| Compound | Symmetry | System | Theory | Remark | Result |
|---|---|---|---|---|---|
| O diffusion along the coincidence interface of Ru(0001) with N-terminated TiN(111) | - | matched at 16:13 surface cells, rotated by 13.9°, TiN strained by 0.3% and 0.3% | RPBE | the same calculation in r2SCAN missed its lab check; an idealized interface; some host atoms leave their sites in the lowest form | diffusion barrier of interstitial O along [2-1-10] 2.02 eV; diffusion barrier of interstitial O along [01-10] 2.02 eV |
| α-cristobalite SiO<sub>2</sub>(101) with a surface NH<sub>2</sub> density of 4.9 nm⁻² | - | band of the Si-N stretch of NH2 bonded to Si (mixed with the motion of the slab's own bonds; 7 modes per cell) at the reacting site before the step N-H* + HfCl4 → N-HfCl3* + HCl, 1.6 nm² surface cell | r2SCAN+rVV10 | such values missed their lab check in r2SCAN+rVV10; one of several forms of this termination | harmonic frequency ω of the band's lowest-frequency mode 871 cm⁻¹; harmonic vibrational frequency of the band's highest mode 906 cm⁻¹; band position in the harmonic approximation with the electric vector perpendicular to the surface 906 cm⁻¹; harmonic IR band position for light polarized parallel to the surface 895 cm⁻¹ |
| bixbyite diindium trioxide | - | vanadium incorporated on the In sublattice, charge 0, spin 1, on the In site with 6 O at a mean 2.19 Å, about C2 symmetry, nucleus: In with 6 O at 2.14 to 2.23 Å, 3.33 Å from the atom with the most spin, mean of 2 alike | DD-PBE0 on HSE06 geometries | - | site spin magnetisation (Voronoi-cell integration) 0.005 electrons |
| Nb<sub>7</sub>B<sub>4</sub>C<sub>4</sub> | Immm | r²SCAN geometry, a < b < c setting | r2SCAN + spin-orbit coupling + Boltzmann transport with a constant mean free path | the same calculation in r2SCAN missed its lab check; so anisotropic that a polycrystal's value can lie far from the mean | apparent carrier conc. n<sub>Hall</sub> at 295 K (from magnitude of avg. R<sub>H</sub>) 1.15 ×10²² cm⁻³; Hall-effect mobility at 295 K per nm of carrier mean free path 2.66 cm²/(V s) |
| amorphous Ga-Zn-O with Ga:Zn = 1:5 | - | O atom (neighbours Ga at 1.88 Å (which has 4 O), Zn at 1.93 Å (4 O), Zn at 2.09 Å (4 O), Zn at 2.10 Å (4 O); 1.54 Å from the defect) at an O vacancy (charge +2; the missing O was bonded to 1 Ga and 3 Zn; nearest metals Zn at 1.8 Å, Zn at 2.1 Å, Zn at 2.3 Å, Ga at 2.5 Å and Zn at 3.2 Å) | r2SCAN meta-GGA | such values missed their lab check; a learned potential made the glass | C_Q(¹⁷O) -3.09 MHz; asymmetry parameter η of the electric field gradient tensor 0.29 |
| amorphous In-Ga-O with In:Ga = 1:2 | - | O atom (bonded to 3 In; 3.39 Å from the defect) at an O vacancy (charge +2; the missing O was bonded to 3 In and 1 Ga; nearest metals In at 2.3 Å, In at 2.3 Å, Ga at 2.5 Å, In at 2.9 Å and Ga at 3.6 Å) | r2SCAN meta-GGA | such values missed their lab check; a learned potential made the glass; includes a lasting rearrangement of the glass | C_Q(¹⁷O) 5.47 MHz; asymmetry parameter η of the electric field gradient tensor 0.21 |
| ZnF<sub>2</sub>(110) surface | - | ligand transfer F* + SiCl3(CH3) → Cl* + SiFCl2(CH3), which hands Cl to a top Zn atom (originally bonded to 5 F), 1.65 nm² supercell | r2SCAN+rVV10 | not checked against measurements | E(most strongly bound state found) − E(separated reactants) -1.88 eV; ΔE (most strongly bound state found → separated products) 1.10 eV |
| CHCHC on Al/Cu-terminated η2-CuAl(001) (axis setting b < c < a) | - | - | r2SCAN+rVV10//rev-vdW-DF2 | the same calculation in rev-vdW-DF2 missed its lab check | E<sub>f</sub> (vs. CH<sub>4</sub>(g), H<sub>2</sub>(g)) 5.00 eV |
| initially clean Al(111) with 14.5 F atoms added per nm² | - | recoil ejection of F from the surface, F recoil perpendicular to and away from the surface, outermost site, 1 F–Al surface bond, cell area 0.83 nm², 0 K | r2SCAN+rVV10 on r2SCAN geometries | the same calculation in r2SCAN missed its lab check on differences between elements' cohesive energies | vertical dissociation energy for removing a neutral fluorine atom at fixed geometry 7.07 eV |
| β-trisilicon tetranitride | - | Ir<sub>Si</sub>, +1 charge state, 1 × 10²⁰ defects per cm³, excluding phonon scattering by free carriers | HSE06 (partly with r2SCAN force constants) + T-matrix and Boltzmann transport | the same calculation in r2SCAN missed its lab check on dopants that give free carriers; this method makes the pure crystal's conductivity far too high | average phonon-defect relaxation rate 1/τ at 2 THz, mass mismatch only 7.4 ns⁻¹; average phonon-defect relaxation rate 1/τ at 3 THz, mass mismatch only 110 ns⁻¹; average phonon-defect relaxation rate 1/τ at 4 THz, mass mismatch only 430 ns⁻¹; average phonon-defect relaxation rate 1/τ at 6 THz, mass mismatch only 140 ns⁻¹; average phonon-defect relaxation rate 1/τ at 8 THz, mass mismatch only 83 ns⁻¹; average phonon-defect relaxation rate 1/τ at 12 THz, mass mismatch only 72 ns⁻¹ |
| silicon dangling bond with two Si neighbors and one O neighbor, near the interface between Si(001) and HfSiO<sub>4</sub> | - | 0.6 Å into the Si from interface 2, the lower (001) face of Si against HfSiO4, total charge 0, reaction: Si-F + H2O → Si-OH + HF | HSE06 hybrid DFT | one path at one site in one model; not checked against measurements | IS energy vs. isolated neutral passivated site + H<sub>2</sub>O(g) -0.48 eV; transition state (TS) energy with the non-interacting neutral passivated defect and H<sub>2</sub>O gas molecule as the reference 1.45 eV; energy of the reaction end point, taking the isolated charge-neutral passivated site plus H<sub>2</sub>O(g) as zero 0.41 eV |
| HCOOH* → HCO* + OH* on Ru(0001) precovered with 5.9 Cl atoms/nm² | - | supercell area of 1.02 nm² | RPBE//rev-vdW-DF2 | the barrier may be too high, as the path starts above the reactants' lowest state; any barrier to entering the layer is left out | E<sub>TS</sub> relative to the gas-phase reactant 1.17 eV |
| O vacancy with added 2 H near the interface of SiO2 on the polar faces of 4H-SiC | - | 0.7 Å into the amorphous SiO<sub>2</sub> from interface 2, the C face (000-1) of 4H-SiC against SiO<sub>2</sub> | HSE06 hybrid DFT | one site in one model; not checked against measurements | passivation energy E<sub>pass</sub> vs. H<sub>2</sub> molecules at E<sub>F</sub> = E<sub>v</sub> + E<sub>g</sub>/2 of 4H-SiC (exothermic if negative) -1.94 eV |
| GaAlAs2 (P-4m2) with Mg on 12.5% of the Al sites (1.4×10²¹ cm⁻³) | - | ordered alloy, periodic array of neutral dopants, at the undoped r2SCAN lattice, no spin-orbit coupling | TASK on r2SCAN geometries | not checked against measurements | ε<sub>v</sub> − ε<sub>F</sub> 0.252 eV; conduction band edge energy measured from the Fermi level 2.212 eV |
| HfO<sub>2</sub>(-111) (monoclinic, hydroxylated, terminal OH 2.3/nm², bridging OH 2.3/nm²) | - | band of the C-C stretch of CH bonded to two C and Ru (mixed with the bend of CH bonded to two C and Ru; 3 modes per cell) at the reacting site after the step O-H* + Ru(EtCp)(dmpd) → O-Ru(EtCp)* + Hdmpd (dmpd = 2,4-dimethylpentadienyl), 1.3 nm² surface cell | r2SCAN+rVV10 | the product may have lower forms | ⟨d⟩ of the stretching bonds 1.435 Å; Cartesian harmonic force constant k coupling the two atoms along their bond 27.2 eV/Å²; assigned motion's contribution to the vibrational band 45 % |
| monoclinic gallium sesquioxide | - | V<sub>O</sub>-Sn<sub>Ga</sub>, on a 6-coordinated Ga (⟨Ga–O⟩ = 2.00 Å) and a 4-coordinated O (⟨O–Ga⟩ = 2.01 Å), M = 1 μB (q = +2) and 0 μB (q = +1), metastable structure at q = +2, +1 | HSE06 hybrid DFT | one charge is never the lowest (negative U); the pair isn't bound at some charges; from an extrapolated curve; such barriers missed their lab check, and real ones can be far lower | classical electron capture barrier at charge +2 from the configuration coordinate diagram 0.09 eV |
| reaction Hf(cyclo[CCHCHCHCH])Cp(NH)Cl* → Hf(cyclo[CCHCHCHCH])CpCl* + NH* on Hf/N-terminated HfN(100) | - | - | harmonic transition-state theory on optB88-vdW//rev-vdW-DF2 | the same calculation in rev-vdW-DF2 missed its lab check on barriers | log₁₀ of the forward rate constant k<sub>f</sub> (s⁻¹) at 200 °C -3.6; log₁₀ of the forward rate constant k<sub>f</sub> (s⁻¹) at 300 °C -0.7; log₁₀ of the forward rate constant k<sub>f</sub> (s⁻¹) at 400 °C 1.3; lg(k<sub>rev</sub>/s⁻¹) at 300 °C, site-normalised, unit coverages 8.2 |
| bare Cu(111) surface | - | F atom (bonded to Nb; F-Nb 1.84 Å) of intact adsorbed NbF5, coverage 1.14 × 10¹⁴ cm⁻² | r2SCAN+rVV10 | - | height z (z = 0 at the top heavy atom of the adsorbate-free surface) 4.7 Å |
| amorphous Ga-Zn oxide (Ga:Zn = 1:1) | - | O atom (bonded to 1 Ga and 2 Zn; to 1 Ga and 3 Zn without the defect; 3.28 Å from the defect) at an O vacancy (charge +2; the missing O was bonded to 2 Ga and 2 Zn; nearest metals Ga at 1.9 Å, Zn at 2.2 Å, Zn at 2.3 Å, Ga at 3.3 Å and Zn at 3.6 Å) | HSE06 on r2SCAN geometries | such values missed their lab check; a learned potential made the glass; includes a lasting rearrangement of the glass; the sign means little, as η is near 1 | C_Q(¹⁷O) 4.00 MHz |
| clean Si(001)-2×1 terminated by a monolayer of As | - | reaction Ga (adatom) + As (top layer) → Ga (top layer) + As (adatom) (an adatom's exchange into the top layer), 2.36 nm² supercell | r2SCAN+rVV10 | not checked against measurements | activation barrier 1.56 eV; activation energy of the reverse reaction 1.21 eV |
| interstitial H in amorphous In-Zn oxide (In:Zn = 1:1) | - | 162-atom sample no. 5 | DD-PBE0 + transition-state theory with r2SCAN prefactors | a learned potential made the glass; the activation energy is too high, to judge by measurements | log10 of the diffusion prefactor in cm²/s (charge +1, 100 to 400 °C) -0.7 |
| gaseous Ni(SiHCl2)(acac) | - | acac: acetylacetonate | PBE0-D3(BJ)//ωB97X-D3(BJ) | a ground state's spin is unsure | E(triplet) − E(singlet) -5.0 kJ mol⁻¹ |
| BaF2(111) | - | reaction BaCl* + F* + SiCl4(g) → BaCl2* + SiFCl3(g) at a top Ba atom (originally bonded to 7 F), 1.48 nm² cell | HSE06-D3(BJ)//r2SCAN+rVV10 | not checked against measurements | reaction energy for uptake of the ligand -0.78 eV |
| oxidation of the Si-C bond of the cluster Si(OH)F<sub>2</sub>-CH<sub>2</sub>SiH<sub>3</sub>, modelling SiC or SiCO, by aqueous CH₃COOOH | - | with 3 extra water molecules treated explicitly, 1 mol L⁻¹ etchant, oxidation via a multistep mechanism | r2SCAN-D4/SMD//B3LYP-D4 | this method missed its lab check; the change with temperature is unreliable | log10 of the pseudo-first-order Eyring rate constant per bond in s⁻¹ at 80 °C and 1 mol/L etchant 0.3 |
| bare hexagonal La2O3(0001) | - | reaction La* + WCl6(g) → [1 W in La's place, with 3 Cl adsorbed]* + LaCl3(g) at a top La atom (originally bonded to 6 O), 1.20 nm² cell | ωB97M-V//r2SCAN+rVV10 | not checked against measurements | energy of reaction for the conversion -6.48 eV |
| indium gallium zinc oxide (InGaZnO<sub>4</sub>) | P2/m | O<sub>i</sub>-Al<sub>Zn</sub>, ordered-cation model, N↑ − N↓ equivalent to 1 μB at q = 0 and 0 μB at q = -1 | HSE06 + one-dimensional multiphonon theory | one charge is never the lowest (negative U); other routes probably dominate; such values missed their lab check badly, and real capture can be far faster | σ<sub>p</sub> (direct multiphonon, 300 K, q = -1) 2.8e-16 cm²; σ<sub>p</sub> (direct multiphonon, 150 K, q = -1) 3.4e-16 cm²; σ<sub>p</sub> (direct multiphonon, 450 K, q = -1) 3e-16 cm²; C<sub>p</sub> (300 K, direct multiphonon capture, defect charge q = -1 before capture) 2.3e-09 cm³/s; activation energy of the hole capture cross section near 300 K for charge state -1 0.00 eV |
| neutral THF loss from gaseous MoCl<sub>5</sub>(thf) upon electron attachment to give MoCl<sub>5</sub>⁻ | - | thf: tetrahydrofuran | PBE0-D3(BJ)//ωB97X-D3(BJ) | not checked against measurements | thermodynamic energy threshold E<sub>thr</sub> at 0 K -3.26 eV |
| gaseous PdF(acac)⁻ | - | doublet, anion of: (acetylacetonato)fluoropalladium | ωB97X-D3(BJ) | - | zero-point energy E<sub>ZP</sub> 3.081 eV |
| gas-phase reaction Co(acac)2 + SiH<sub>2</sub>Cl<sub>2</sub> → Co(acac)Cl + SiH<sub>2</sub>ClOC(CH<sub>3</sub>)(CHC(CH<sub>3</sub>)(O)) | - | acac: acetylacetonate | ωB97X-D3(BJ) | - | first reactant's reacting Co–O bond length 1.95 Å; Co-O Mayer BO (reacting bond, reactant 1) 0.97; Hirshfeld stockholder charge of the first reactant's cobalt atom 0.43 e; d(Si–Cl) of the reacting bond in the second reactant 2.04 Å; MBO(Si–Cl) for the reacting bond in the second reactant 1.18; silicon partial charge in reactant 2 (Hirshfeld scheme) 0.35 e |
| a 6-atom Pd cluster on bare ZrN(100) | - | lowest form found, unreacted with the surface | r2SCAN+rVV10 | this method missed its lab check | cluster binding energy per atom vs. separated adatoms on the surface (positive = bound) 0.50 eV; average energy per atom needed to remove all atoms of the cluster from the surface to vacuum as free atoms 3.98 eV; fragmentation energy into adsorbed clusters of 4 and 2 atoms 0.84 eV; fragmentation energy into adsorbed clusters of 3 and 3 atoms 1.20 eV |
| gallium monoarsenide (GaAs) | - | O<sub>As</sub>-B<sub>Ga</sub>, S = 1/2 center, net charge 0, symmetry ~C3v | r2SCAN on HSE06 geometries | this charge is never the stable one | total net spin on arsenic atoms 0.12 electrons; total net spin on boron atoms 0.60 electrons; total net spin on gallium atoms 0.25 electrons; total net spin on oxygen atoms 0.03 electrons |
| magnesium monoxide (MgO) | - | Li<sub>Mg</sub>-Li<sub>Mg</sub>, charge -1, spin 1/2, about C2v symmetry, nucleus: O with 4 Mg at 2.04 to 2.06 Å and 2 Li at 2.10 to 2.11 Å, 3.12 Å from the atom with the most spin | HSE06 hybrid DFT | HSE06, which gave the structure, may spread the hole too far | ¹⁷O A<sub>iso</sub> -7.49 MHz; anisotropic ¹⁷O hyperfine coupling constant b (A∥ = a + 2b) -11.0 MHz; ¹⁷O quadrupole coupling constant -1.26 MHz; η<sub>Q</sub> 0.24; site spin magnetisation (Voronoi-cell integration) 0.066 electrons; PAW-sphere s spin population of the atom 0.001 electrons |